Computed values

At the Quantum ESPRESSO (PBE, equivalent core) level, the H–Si–NH–Si(CH₂)(O)–F dimer under a strain of −1% shows an O 1s chemical shift of -0.62 eV.
According to r²SCAN+rVV10, Cs₃MgCl₅ (I4/mcm) has a self-trapped hole (STH) binding energy of 0.81 eV and a depth of the hole polaron level of 1.82 eV.